formula	space group	system	method	result
CuPt-ordered GaInSb$_{2}$	-	-	PET-OMAD-S (machine-learned potential)	average volume per atom 31.6 Å³/atom
cubic LaAlO3	Pm-3m	+2.25% shear strain between [110] and [001]	PET-OMat-S (machine-learned potential)	E$_{strain}$ 2.612 meV per atom; τ 3.348 GPa